We ran HSEsol on Ge2AlTaO6 (#146) and found that its calculated band gap is 3.1 eV.
When VW3O8 (#71) is calculated with DFT (PBEsol), the volume is 11 Å³ per atom.